Computed values

formula	symmetry	case	functional	remark	result	expt.
orthorhombic ordered Sn₀.₅Si₀.₅O₂	Cmmm	P = 8 GPa	PBE	-	lowest ω_opt(Γ) (< 0 if imaginary) 120.9 cm⁻¹	-
tetragonal SrPbTi₂O₆	P4/mmm	(001) plane strained biaxially by +2.25%, remaining dimensions unchanged	PBEsol	-	lowest ω_opt(Γ) (< 0 if imaginary) -216.6 cm⁻¹	-
monoclinic Co₂AgCu	P2/m	-	PET-OMat-S (machine-learned potential)	-	lowest ω_opt(Γ) (< 0 if imaginary) 71.96 cm⁻¹	-
monoclinic SnPbSiO₆	P2	-	MACE-MPA-0 (machine-learned potential)	-	lowest ω_opt(Γ) (< 0 if imaginary) -102.3 cm⁻¹	-
orthorhombic KFeZr₂O₆	Amm2	-	SevenNet-0 (machine-learned potential)	not the ground state	lowest ω_opt(Γ) (< 0 if imaginary) -77.34 cm⁻¹	-
tetragonal CoRuAl₂	P4/mmm	+3% axial strain along [001] at fixed cross-section	MACE-MPA-0 (machine-learned potential)	-	lowest ω_opt(Γ) (< 0 if imaginary) 153.2 cm⁻¹	-
ordered Sn₀.₅Ge₀.₅Se	-	sheet, +1.6% in-plane uniaxial strain perpendicular to the shortest lattice vector	CHGNet 0.3.0 (machine-learned potential)	-	lowest ω_opt(Γ) (< 0 if imaginary) 21.99 cm⁻¹	-
trigonal YScAl₂O₆	P3̄m1	-	PBEsol	-	lowest ω_opt(Γ) (< 0 if imaginary) 121.2 cm⁻¹	-
tetragonal CaYGaO₄	I4mm	-	MACE-MPA-0 (machine-learned potential)	-	lowest ω_opt(Γ) (< 0 if imaginary) -51.26 cm⁻¹	-
trigonal Pb₃Si₅C₄	P3m1	-	PET-OMat-S (machine-learned potential)	-	lowest ω_opt(Γ) (< 0 if imaginary) 18.50 cm⁻¹	-
orthorhombic V₃Cr₃Ga₂	Pmm2	-	PET-OMat-S (machine-learned potential)	-	lowest ω_opt(Γ) (< 0 if imaginary) 113.3 cm⁻¹	-
trigonal MgGeN₂	P3m1	-	r2SCAN	-	lowest ω_opt(Γ) (< 0 if imaginary) 165.0 cm⁻¹	-
hexagonal HfVN₂	P6̄m2	biaxially strained by -1.2% in the (0001) plane	PET-OMat-S (machine-learned potential)	-	lowest ω_opt(Γ) (< 0 if imaginary) 171.8 cm⁻¹	-
cristobalite-type BPO4	I-4	-	MACE-MPA-0+D3(BJ) (machine-learned potential)	-	lowest ω_opt(Γ) (< 0 if imaginary) 226.3 cm⁻¹	-
monoclinic HfPtS₄	P2/m	biaxially strained by +1% in the (100) plane	PBE+D3(BJ)	-	lowest ω_opt(Γ) (< 0 if imaginary) -77.41 cm⁻¹	-
ZrHf4N5	I4/m	-	MACE-MPA-0 (machine-learned potential)	-	lowest ω_opt(Γ) (< 0 if imaginary) 90.78 cm⁻¹	-
Sr2BiTaO6	P4/mmm	-	LDA	-	lowest ω_opt(Γ) (< 0 if imaginary) -231.9 cm⁻¹	-
trigonal InAlAsBi	P3m1	in the unit cell of InAlAsSb	LDA	-	lowest ω_opt(Γ) (< 0 if imaginary) 13.39 cm⁻¹	-
monoclinic Al₂TaSbO₈	P2	-	PET-OMAD-S (machine-learned potential)	-	lowest ω_opt(Γ) (< 0 if imaginary) 142.6 cm⁻¹	-
tetragonal ordered Hf₀.₅Zr₀.₅N	P4/mmm	biaxially strained by +3% in the (001) plane	PBE	-	lowest ω_opt(Γ) (< 0 if imaginary) 156.3 cm⁻¹	-
alpha-CsCl	Pm3̄m	biaxially strained by -0.75% in the (110) plane	PBE	-	lowest ω_opt(Γ) (< 0 if imaginary) 74.06 cm⁻¹; mean high-frequency relative permittivity 2.755	unstrained CsCl (CsCl type, Pm-3m): electronic permittivity = 2.6 (infrared reflectivity oscillator fit)
CuPt-type In₀.₅Ga₀.₅As	-	(0001) plane strained biaxially by +1%, remaining dimensions unchanged	PET-OMAD-S (machine-learned potential)	-	lowest ω_opt(Γ) (< 0 if imaginary) 45.41 cm⁻¹	-
rhombohedral In₂Ga₃As₃Bi₂	R3m	-	PET-OMat-S (machine-learned potential)	-	lowest ω_opt(Γ) (< 0 if imaginary) 12.78 cm⁻¹	-
orthorhombic Na₂Pd₃Se₄	Fddd	-	PET-OMAD-S (machine-learned potential)	-	lowest ω_opt(Γ) (< 0 if imaginary) 23.47 cm⁻¹	-
TiSiC2	P3m1	-	MACE-MPA-0 (machine-learned potential)	-	lowest ω_opt(Γ) (< 0 if imaginary) 68.93 cm⁻¹	-
Sr2HfZrO6	Pmm2	-	MACE-MPA-0 (machine-learned potential)	-	lowest ω_opt(Γ) (< 0 if imaginary) 44.54 cm⁻¹	-
ZrTaSi4	Amm2	-	SevenNet-l3i5 (machine-learned potential)	-	lowest ω_opt(Γ) (< 0 if imaginary) 102.9 cm⁻¹	-
monoclinic Ti₂TaCo₃	Cm	-	PET-OMat-S (machine-learned potential)	-	lowest ω_opt(Γ) (< 0 if imaginary) 75.54 cm⁻¹	-
galena (PbS)	Fm3̄m	uniaxial strain ε = -0.75% along [001]	PBEsol	-	lowest ω_opt(Γ) (< 0 if imaginary) 72.44 cm⁻¹	-
rock-salt LaP	Fm3̄m	biaxially strained by -2.4% in the (001) plane	PBE	-	lowest ω_opt(Γ) (< 0 if imaginary) 128.7 cm⁻¹	-
orthorhombic BaPbSn₂O₆	Amm2	biaxially strained by -0.5% in the (001) plane	PET-OMAD-S+D3(BJ) (machine-learned potential)	-	lowest ω_opt(Γ) (< 0 if imaginary) -29.50 cm⁻¹	-
rhombohedral MgAl₂O₄	R3m	biaxially strained by -0.5% in the (0001) plane	PBE	-	lowest ω_opt(Γ) (< 0 if imaginary) 219.7 cm⁻¹; mean high-frequency relative permittivity 3.125; zero-frequency electronic refractive index (directional average) 1.768; birefringence n_∥ − n_⊥ relative to the optic axis -0.003	unstrained MgAl2O4 (Fd-3m): electronic permittivity = 2.96 (square of refractive index); unstrained MgAl2O4 (cubic spinel, Fd-3m): refractive index = 1.72 (ceramic)